Simulation summary

Sc6In2CN (Fm-3m, No. 225) / DFT-r2SCAN / near-Fermi-level density of states (DOS, window half-width ≈ 0.2 eV) 0.343 states/eV per atom
SO2 (sulfur dioxide) (Pmc2_1, No. 26) / HSE06@PBE / theoretical energy gap 5.7 eV
HfVO4 (Pmc2_1, No. 26) / HSE03 / maximum local spin moment 1.034 Bohr magnetons
Pb2ZrNbO6 (P4/mmm, No. 123), +3% uniaxial strain along [001], other dimensions held / DFT-PBE / theoretical energy gap 0.0 eV
TlGaNP (R3m), at 3 GPa / DFT-PBEsol (remark: doubtful) / ⟨vF⟩ 7.819 10⁵ m/s
ilmenite-type lithium metaarsenate, +1.6% biaxial strain in the (0001) plane / PBEsol+D3(BJ) / theoretical min. direct gap 3.455 eV
MoSSe (P6_3mc, No. 186), -0.8% uniaxial strain along [1-100] / PET-OMat-S+D3(BJ) (machine-learned potential) / E(ε) − E(0) 0.673 meV/atom / applied uniaxial stress (σ > 0 for tension) -1.454 GPa
FeCuSi2 (Pmn2_1, No. 31) / DFT-PBE (remark: doubtful: it includes the strain energy of another functional's geometry) / E_form -0.2 eV per atom
KCdSb (P4/nmm, No. 129) / DFT-PBEsol / volume per atom 31 A^3/atom
NiGe (Pm-3m) / DFT-PBE / cell length a 2.974 angstrom / density ρ 8.292 g/cm³ / nearest-neighbor distance averaged over all atoms 2.575 angstrom
ScAl2BP4 (P3m1, No. 156) / PET-MAD-S 1.6 (machine-learned potential) / volume per atom 20 A^3/atom
Mg14ZnGa (Amm2, No. 38) / DFT-PBE / near-Fermi-level density of states (DOS, window half-width ≈ 0.4 eV) 0.376 states/eV per atom